We ran HSE on KBiO<sub>3</sub> (Cmcm, no. 63) and found that its formation energy is -1.1 eV per atom.
When a (211)-oriented Co<sub>5</sub>Pt<sub>4</sub>Ge surface (P4/m, no. 83) (slab: large) is calculated with RPBE, the adsorption energy of O by RPBE is 0.62 eV.
When a (102)-oriented Pt<sub>2</sub>Cu surface (Pnma, no. 62) is calculated with r²SCAN+rVV10, the surface energy is 2.1 J/m².
When Rb2Mo3O10 (Pnma) is calculated with r²SCAN+U+rVV10, with faces that a learned potential relaxed and DFT didn't, the formation energy of a 5 nm particle, from slabs that a learned potential relaxed and DFT didn't is -2.016 eV per atom.